Simulation summary

According to MACE-MPA-0 (machine-learned potential), calcium silicide (CaSi$_4$) (space group Fmmm, no. 69) (remark: doubtful) has a volume of 18.4 Å³ per atom. According to DFT (PBE), ordered Sr$_{0.5}$Ca$_{0.5}$CuSb (space group P-3m1, no. 164) has a formation energy of -0.69 eV per atom. According to DFT (PBEsol), titanium chromium carbide (TiCrC$_2$) (space group R-3m, no. 166) has a density of states within about 0.2 eV of the Fermi level of 0.472 states/eV per atom and a mean Fermi velocity of 2.912 10⁵ m/s. At the PET-OMat-S (machine-learned potential) level, a neutral missing Sb atom (VSb) in ordered InP$_{0.5}$Sb$_{0.5}$ (space group R3m, no. 160) (28-atom simulation cell, with respect to the elemental phases) shows a formation energy of 1.28 eV. At the optB86b-vdW level, AsBaPPd$_2$ (space group P4mm, no. 99) shows a density of states within about 0.4 eV of the Fermi level of 0.380 states/eV per atom. According to DFT (PBE), a neutral missing F atom (VF) in FH$_4$P (space group P6$_3$mc, no. 186) (cell size N$_{atoms}$ = 36) has a computed widest gap near the Fermi level of 2.629 eV and a computed gap between filled and empty levels of 1.252 eV. According to HSEsol, the (11-20) BrCrLiP surface (space group P3m1, no. 156) (7.0 Å thick) has an electron affinity of 4.39 eV. At the r2SCAN meta-GGA level, a neutral Pt vacancy in Ti2VPt (space group Fm-3m) (32-atom cell) shows a density of states within about 0.4 eV of the Fermi level of 0.714 states/eV per atom, a spin polarisation near the Fermi level of -54.23 %, a net spin moment of the cell of 11.4 μB and a largest spin moment on one atom of 2.105 μB. According to DFT (PBE), the (111) surface of L12 ZnPt3 (space group Pm-3m) (4.5 Å film) has a work function of 5.30 eV. According to DFT (PBEsol), Ti-site Ta (TaTi) in zirconium titanium cobalt silicide (ZrTiCoSi$_2$) (space group I-4m2, no. 119) (Ta doping level: 20%) has a density of states within about 0.4 eV of the Fermi level of 0.853 states/eV per atom, a spin polarisation near the Fermi level of 16.74 %, a net spin moment of the cell of 5.513 μB and a largest spin moment on one atom of 0.746 μB. At the revPBE+D3(BJ) level, the (11-20) surface plane of lithium copper sulfide (LiCuS) (space group P6$_3$/mmc, no. 194) (3.9 Å thick) shows an ionization energy of 3.95 eV. At the PW91 level, a neutral native Nb interstitial (Nb$_\text{i}$) in hafnium zirconium niobium oxide (Hf$_2$ZrNbO$_8$) (space group Amm2, no. 38) (cell size N$_{atoms}$ = 24) (remark: doubtful) shows a density of states within about 0.4 eV of the Fermi level of 0.374 states/eV per atom.